Calculations on the etch step (*N)2(*NH)SiCl + HF(g) + HF(g) → (*N)2SiClF + *NH2 + HF(g) (HF breaking the Si-N back bond (to *NH), with a second HF as the proton's relay) on β-Si3N4(0001) with 6.0 Cl and 6.0 NH per nm² (1.50 nm² cell) with HSE06-D3(BJ)//r2SCAN+rVV10 with a ωB97M-V cluster correction (remark: not checked against measurements; the path runs on past a lower adduct) yield a ΔE (separated reactants → separated products) of 1.43 eV, a final-state energy relative to the separated reactants (products still adsorbed) of 1.17 eV and an E_des of the gaseous product of 0.26 eV.
Calculations on CO₂ dissociation to CO + O on Ir(211) with 7.3 preadsorbed CO per nm² (1.09 nm² cell) with RPBE//rev-vdW-DF2 (remark: not checked against measurements; the layer rearranges into a lower form than its reference; the layer rearranges into a higher form than its reference, and a lower one may exist; the layer has a lower arrangement that the search missed) yield a reaction energy for separately adsorbed reactants and products of -0.82 eV.
Calculations on the reaction Ta(NH3)Cp(CO)3* → Ta(NH3)Cp(CO)2* + CO* on N-terminated ε-TaN(10-11) with RPBE//rev-vdW-DF2 (remark: this method puts whole depositions too far uphill; a bond is so stretched that an adsorbate may be little more than its pieces; a pose with a barely broken bond is lower) yield a reaction energy for separately adsorbed reactants and products of -1.57 eV.
With rev-vdW-DF2, we obtain for the dissociation of adsorbed cyclo[C(CH₂CH₃)(SiCl)CHCHCHCH] into adsorbed EtCp and SiCl on the Co/Si-terminated (110) surface of CoSi₂ (remark: not checked against measurements) a reaction energy for separately adsorbed reactants and products of -0.36 eV.
Calculations on the reaction Si-N + HCl → Si-Cl + H-N of one molecule with one Si-N bond in amorphous Si₅₂N₅₆H₁₆ (a model of Si-rich SiN:H at 13 at.% H concentration) (at one 1.78 Å bond picked for a low transition state, with the attacked Si bonded to 3 N and 1 Si, and the leaving N to 3 Si at angles of 103° and 113° to the bond) with r2SCAN on r2SCAN+rVV10 geometries (remark: the same calculation in r2SCAN+rVV10 missed its lab check on reaction energies; the glass is a bond-switching model; the attacked bond doesn't fully break) yield a reaction energy ΔE referenced to the isolated molecule and the bare glass, negative if favorable of -0.45 eV.
With r2SCAN+rVV10, we obtain for the reaction Ga-O + HCl → Ga-Cl + H-O of one molecule with one Ga-O bond in amorphous InGaZnO4 (at one 1.92 Å bond picked as typical, with the attacked Ga bonded to 5 O, and the leaving O to 1 Ga, 2 Zn and 1 In at angles of 102°, 105° and 109° to the bond) (remark: this method missed its lab check on reaction energies; a learned potential made the glass; other bonds change too; the search is unsure in glasses with a metal; the molecule falls apart with no barrier; the attacked bond doesn't fully break; includes a lasting rearrangement of the glass) a reaction energy ΔE referenced to the isolated molecule and the bare glass, negative if favorable of 0.95 eV.
Calculations on the elementary step SiH₃SiH₂* → SiH₃* + SiH₂* over the Si termination of Mo₃Si(110) in the presence of preadsorbed oxygen (5.9 atoms/nm²) (1.35 nm² cell) with optB88-vdW//rev-vdW-DF2 (remark: not checked against measurements; the layer rearranges into a higher form than its reference, and a lower one may exist; an adsorbate has partly split) yield a reaction energy for separately adsorbed reactants and products of -0.21 eV.
With HSE06-D3(BJ)//r2SCAN+rVV10, we obtain for the etch step *Al + *NH + HF(g) + H2O(g) → *Al-F + *NH-H + H2O(g) (HF splitting its H-F bond over Al and NH, with H2O as the proton's relay) on (10-10) surface of AlN with one OH bonded to each outermost aluminum atom and one H to each outermost nitrogen atom (0.93 nm² cell) (remark: not checked against measurements; other bonds change too; the surface is metastable, as it has a lower form) a ΔE (separated reactants → separated products) of -0.73 eV.
Calculations on the reaction GaCl3(g) → GaCl2* + Cl* (dissociative adsorption; GaCl2 goes to the As atom and Cl to the Ga atom) at two bonded surface atoms (bare Ga and bare As) on (2×2) reconstruction of clean GaAs(111)A (1.66 nm² cell) with r2SCAN+rVV10 (remark: not checked against measurements; other bonds change too) yield an energy of reaction, from isolated reactants to product of -2.50 eV.
Calculations on the reaction cyclo[CH(O)CHCHCHCH]* → (Cp)* + O* on Rh(111) precovered with 9.9 O per nm² (1.01 nm² cell) with RPBE//rev-vdW-DF2 (remark: not checked against measurements; the layer rearranges into a higher form than its reference, and a lower one may exist; the search may have missed a lower arrangement of the layer) yield a reaction energy for separately adsorbed reactants and products of -0.22 eV.
With HSE06-D3(BJ)//r2SCAN+rVV10, we obtain for the reaction O-H* + Ti(NMe2)4 → O-Ti(NMe2)3* + HNMe2 (first ligand exchange) on hydroxylated monoclinic ZrO₂(001), with 7.5 bridging OH per nm² (1.07 nm² cell) (remark: not checked against measurements) a ΔE_rxn (separated reactants → separated products) of -1.56 eV, an overall reaction energy at the most favourable site found (isolated reactants → isolated products) of -2.32 eV, an energy change on going from infinitely separated reactants to surface-bound products, before any desorb of -1.85 eV and an energy required to desorb the gaseous product of 0.29 eV.
Calculations on the surface reaction N₂H₄(ads) → 2 NH₂(ads) on Mo(110) with N(CH₃)₂ preadsorbed at a coverage of 4.5 nm⁻² (1.12 nm² cell) with rev-vdW-DF2 (remark: not checked against measurements; the layer rearranges into a higher form than its reference, and a lower one may exist) yield a reaction energy for separately adsorbed reactants and products of -2.89 eV.
With r2SCAN on r2SCAN+rVV10 geometries, we obtain for the reaction Si-CH3 + H2S → Si-SH + CH4 of one molecule with one Si-CH3 bond in amorphous hydrogenated silicon carbide (a-SiC:H) containing 42 at.% hydrogen (Si₄₀C₄₄H₆₀ model) (at one 1.88 Å bond picked as typical, with the attacked Si bonded to 4 C, and the leaving C to 3 H and 1 Si at angles of 106°, 108° and 120° to the bond) (remark: the same calculation in r2SCAN+rVV10 missed its lab check on reaction energies; the glass is a bond-switching model) a reaction energy ΔE (from the isolated molecule and bare glass, byproduct released as gas, negative if favorable) of -0.81 eV.
Calculations on the reaction CH2C* → CHC* + H* on Al/Cu-terminated θ-CuAl2(101) with RPBE//rev-vdW-DF2 (remark: not checked against measurements; the surface itself rearranges) yield a reaction energy for separately adsorbed reactants and products of 0.59 eV.
Calculations on the reaction CH2NH2* → CH2NH* + H* on Al-terminated NiAl(100) with r2SCAN+rVV10//rev-vdW-DF2 (remark: not checked against measurements) yield a reaction energy for separately adsorbed reactants and products of -0.46 eV.
Calculations on the reaction BCl* → B* + Cl* (decomposition of an adsorbed fragment; the group's Cl moves to a surface Ge atom that is bonded to its site) bridging neighbouring atoms of two dimers in one row (Ge and Ge) on Ge(001)-(2×1) with no spectator adsorbates around the reaction site (2.56 nm² cell) with HSE06-D3(BJ)//r2SCAN+rVV10 (remark: not checked against measurements; the reference surface relaxed to a lower form; the surface rearranged as it relaxed) yield a net energy change on reaction, ΔE of 0.69 eV.